Simulation summary

PET-OMat-S (machine-learned potential) predicts that Fe incorporated on the Ni sublattice in trigonal Ni₂Cu₄Al₉ in P-3m1 (1 in every 6 substituted) has a substitution energy of 0.63 eV. PBEsol gives Mo incorporated on the Hf sublattice in hexagonal CaHfCu₄Al₂ in P-6m2 (1 in every 4 substituted) a substitution energy of 1.70 eV. PBEsol predicts that Mo incorporated on the W sublattice in orthorhombic VWGeSi₃ in Amm2 (1 in every 6 substituted) has a substitution energy of -0.44 eV. SevenNet-l3i5 (machine-learned potential) gives Si incorporated on the Ge sublattice in thortveitite-type Sc₂Ge₂O₇ (1 in every 6 substituted) a substitution energy of -3.39 eV. PBEsol predicts that Al incorporated on the B sublattice in beta-WB in Cmcm (1 in every 14 substituted) has a substitution energy of 3.03 eV. MACE-MPA-0 (machine-learned potential) predicts that Pb incorporated on the In sublattice in monoclinic In₂S₂Se in C2/c (1 in every 12 substituted) has a substitution energy of 0.79 eV. mBEEF predicts that Tl incorporated on the Rb sublattice in orthorhombic RbCu₂VS₄ in Ama2 (1 in every 4 substituted) (remark: doubtful: it includes the strain energy of another functional's geometry) has a substitution energy of 2.19 eV. PBEsol gives Na substituting for Zr in Mg2ScZrAu2Ag2 in P-4m2 (1 in 4) a substitution energy of 0.93 eV. LDA gives Cl incorporated on the O sublattice in cubic Y₄O in Pm-3m (1 in every 8 substituted) (remark: doubtful: it includes the strain energy of another functional's geometry) a substitution energy of 3.01 eV. HSE06+D3(BJ) gives Sn substituting for Sb (site 2 of 2) in AuSb4Te7 in P-3m1 (1 in 12) a substitution energy of -0.31 eV. r²SCAN gives Sr incorporated on the Nb sublattice in A15 Nb₃Ir (1 in every 24 substituted) a substitution energy of 4.29 eV. GAM predicts that Li substituting for Zn (site 1 of 4) in Zn6SeTe5 in Pmm2 (1 in 12) (remark: doubtful: it includes the strain energy of another functional's geometry) has a substitution energy of 0.05 eV. rev-vdW-DF2 predicts that Bi incorporated on the Zr sublattice in trigonal ZrWMo₂S₈ in P3m1 (1 in every 4 substituted) (remark: doubtful: it includes the strain energy of another functional's geometry) has a substitution energy of 6.00 eV. r²SCAN predicts that Bi substituting for In (site 3 of 3) in In7Te10 in R32 (1 in 14) has a substitution energy of 1.09 eV. HSE06 gives W incorporated on the Mo sublattice in monoclinic Tl₂MoO₄ in C2 (1 in every 4 substituted) a substitution energy of -0.58 eV. HSE06 predicts that Ti incorporated on the Ga sublattice (site 3 of 6) in monoclinic Ga₆AlP₃As₄ in Cm (1 in every 18 substituted) (remark: doubtful: it includes the strain energy of another functional's geometry) has a substitution energy of 0.46 eV.